Calculated properties

We ran rev-vdW-DF2 on an ordered monolayer of the carboxylic acid C7H5F9O2 (R-COOH → RCOO* + H*, R = 1H,1H,2H,2H-perfluorohexyl, H* on a surface anion) on bare anatase TiO2(101) (3.45 molecules per nm², 2 per cell) (remark: this kind of calculation missed its lab check) and found that its ML thickness (top atom of uncoated substrate to top atom of film, leaving out H) is 9.5 Å.